Calculated properties

HSE06+D3(BJ) predicts that a near-interface oxygen interstitial in a-HfO<sub>2</sub>/ML-WS<sub>2</sub> (0.1 Å into the monolayer WS2 from interface 1, bonded to 1 S at charge 0, bonded to 1 H + 1 Hf at charge -2) (remark: one site in one model; a metastable level; this method missed its lab check; includes rebonding) has a vertical level for charge -1 → 0 above the VBM of monolayer WS<sub>2</sub> of 1.50 eV, an energy gained by relaxing the defect in charge state 0 from the geometry of charge state -1 of 0.46 eV and a ΔQ = (Σ m<sub>i</sub> ΔR_i²)^½ between charge states 0 and -1 of 3.6 amu^½ Å.